BiLu2SbO6 [R3, No. 146], (0001) in-plane biaxial strain of +1% by PET-MAD-S 1.6 (machine-learned potential) => volume 16.3 Å³ per atom